First-principles data

Calculations on CaCu3Ga2Sb2O12 (space group Pn-3) (evaluated at temperature T = 300 K) with r²SCAN yield a median phonon mean free path for heat conduction of 58 nm, a median heat-carrier speed of 3.8 km s⁻¹ and a median relaxation time τ of the heat carriers of 12 ps.

With r²SCAN, we obtain for potassium metaantimonate (space group Fd-3m) (evaluated at temperature T = 600 K) a median phonon mean free path for heat conduction of 3.4 nm, a median heat-carrier speed of 2.7 km s⁻¹ and a median relaxation time τ of the heat carriers of 1.3 ps.

Calculations on CoGa2Se4 (space group I-4) (evaluated at temperature T = 300 K) with r²SCAN yield a median phonon mean free path for heat conduction of 110 nm, a median heat-carrier speed of 2.1 km s⁻¹ and a median relaxation time τ of the heat carriers of 52 ps.

With r²SCAN, we obtain for ordered Mg0.5Zn0.5S (space group Pmn21) (evaluated at temperature T = 300 K) a median phonon mean free path for heat conduction of 130 nm, a median heat-carrier speed of 2.7 km s⁻¹ and a median relaxation time τ of the heat carriers of 44 ps.

Calculations on GaMoO4 (space group I41md) (evaluated at temperature T = 600 K) with r2SCAN+U yield a median phonon mean free path for heat conduction of 16 nm, a median heat-carrier speed of 3.6 km s⁻¹ and a median relaxation time τ of the heat carriers of 3.8 ps.

With r2SCAN+rVV10, we obtain for BeSnSb2 (space group I-42d) (evaluated at temperature T = 600 K) a median phonon mean free path for heat conduction of 270 nm, a median heat-carrier speed of 2.0 km s⁻¹ and a median relaxation time τ of the heat carriers of 110 ps.

Calculations on Ba3TeSe2 (space group P-3m1) (evaluated at temperature T = 600 K) with r2SCAN+rVV10 yield a median phonon mean free path for heat conduction of 13 nm, a median heat-carrier speed of 1.7 km s⁻¹ and a median relaxation time τ of the heat carriers of 7.2 ps.

With r2SCAN+U, we obtain for Ba2La2CoTe2O12 (space group R-3) (evaluated at temperature T = 600 K) a median phonon mean free path for heat conduction of 15 nm, a median heat-carrier speed of 2.6 km s⁻¹ and a median relaxation time τ of the heat carriers of 5.1 ps.